Calculated properties

r2SCAN+rVV10 gives the reaction O-HfI3* + H → O-HfI2* + HI (ligand's removal by a hydrogen atom; following O-H* + HfI4 → O-HfI3* + HI; the grafted Hf is bonded to one O and one OH of the surface) on alpha-cristobalite SiO$_{2}$ (101) surface, single silanol coverage 4.9 /nm² (1.63 nm² slab cell) (remark: not checked against measurements) an adsorption energy before reaction (negative if bound) of -0.04 eV, a reaction energy (from the separated reactants to the separated products) of 0.53 eV, a reaction energy (from the separated reactants to the adsorbed products, before desorption) of -0.27 eV and a desorption energy of the gaseous product of 0.80 eV.